Computed values

Compound  System  Method  Minimum Mo(molecule)–O(inhibitor) distance [angstrom]  d(Cl_ads–Ti_surf), shortest [angstrom]  Elevation of the precursor's Mo above the highest non-hydrogen atom of the undisturbed layer [angstrom]  Bader net charge of the adsorbate [e]
clean TiN(100)  MoCl5 adsorbed on a full inhibitor layer of acetone (bound by acetone → C3H5O* + ½ H2; 3.4 per nm²), less one molecule per cell,, 1.78 nm² cell  r2SCAN+rVV10  2.22  2.45  0.3  -1.25